{"formula": "rhombohedral RbNa₂SbF₆", "sg": "No. 146", "xc": "r2SCAN", "energy above the convex hull [meV atom⁻¹]": 41, "E_coh [eV/atom]": 3.86, "crystallographic density Dx [g cm⁻³]": 3.82, "heat of formation with spin-orbit effects included [eV/atom]": -2.786}
{"formula": "trigonal K₃LiPu₂O₉", "sg": "No. 164", "xc": "r2SCAN", "energy above the convex hull [meV atom⁻¹]": 44, "E_coh [eV/atom]": 4.72, "crystallographic density Dx [g cm⁻³]": 5.79, "heat of formation with spin-orbit effects included [eV/atom]": -2.383}